Simulation summary

PET-OMAD-S (machine-learned potential) predicts that W4Te3Se9 (P1) (remark: doubtful: it includes the strain energy of another functional's geometry) has an energy relative to the composition-weighted average of WTe<sub>3</sub> and WSe<sub>3</sub> in their Cmcm forms of -1.249 meV atom⁻¹.
r²SCAN+rVV10 gives W2Te3Se3 (P-1) an energy relative to the composition-weighted average of WTe<sub>3</sub> and WSe<sub>3</sub> in their Cmcm forms of 22.05 meV atom⁻¹.